Simulation summary

According to HSE06, the (11-20) face of SrNiH6 in #166 (film thickness 7.0 Å) has a computed smallest valence-to-conduction band gap at the same k-point of 2.912 eV. At the HSE06 level, Pb2CdO2I2 in #12 shows a computed smallest valence-to-conduction band gap at the same k-point of 3.245 eV and a hole effective mass mh* harmonically averaged over directions of 1.025 m_0. According to HSE12, LiYPo2 in #166 has a computed smallest valence-to-conduction band gap at the same k-point of 2.801 eV. At the mTASK level, SrHgO2 in #166 shows a computed smallest valence-to-conduction band gap at the same k-point of 4.589 eV.